First-principles data

pyrophanite (MnTiO3) [R-3] by r²SCAN, quasi-harmonic to first order → average linear CTE at 300 K (r2SCAN) 8.6 ×10⁻⁶ K⁻¹, r²SCAN mean coefficient of linear thermal expansion (CLTE) between 300 and 1000 K 9.9 ×10⁻⁶ K⁻¹, thermodynamic Gruneisen parameter γth at T = 300 K from the r2SCAN meta-GGA 1.47, r2SCAN thermal pressure coefficient at 300 K 4.38 MPa/K